First-principles data

Q: What does EAM (force field) give for Ti4MoCo3 [P4/mmm]?
A: The wavenumber of the lowest-lying optical phonon at the Brillouin zone centre (negative if imaginary) is 92.31 cm-1.

Q: What does MACE-MPA-0 (machine-learned potential) give for LiZnPSe4 [I-4]?
A: The wavenumber of the lowest-lying optical phonon at the Brillouin zone centre (negative if imaginary) is 38.28 cm-1.

Task: estimate the MACE-MPA-0 (machine-learned potential) result for NbAuAl2 [P4/mmm].
Answer: wavenumber of the lowest-lying optical phonon at the Brillouin zone centre (negative if imaginary) 47.99 cm-1

Q: What does DFT-PBEsol give for HfCuGe [P63/mmc]?
A: The wavenumber of the lowest-lying optical phonon at the Brillouin zone centre (negative if imaginary) is 61.77 cm-1.